Calculated properties

Formula; Case; Functional; Remark; Result
regular O atom (as a self-trapping site) near the interface of amorphous HfO2 on amorphous In3GaZn2O8; 4.3 Å into the amorphous In3GaZn2O8 from interface 2, at a site bonded to 3 In, Fermi level at the VBM of amorphous In3GaZn2O8; HISS; "one site in one model; not checked against measurements"; energy to form charge state 0 from the neutral as-built site 0.00 eV
SiH4 adsorbed on Mo(321) with an Br precoverage of 6.3 nm⁻²; periodic surface cell of 1.11 square nanometres; RPBE//rev-vdW-DF2; "the same calculation in rev-vdW-DF2 missed its lab check on clean surfaces; the layer rearranges into a higher form than its reference, and a lower one may exist; an adsorbed state may be short-lived; it may split as it lands"; surface binding energy of the adsorbate, Eb (negative if bound) 0.19 eV